Task: estimate the a calculation of effective masses (r2SCAN on HSE06's structure, without spin-orbit coupling) result for hexagonal yttrium silver oxide YAgO2 (space group P6_3/mmc).
Answer: abs(Ev↑ − Ev↓) 0.00 eV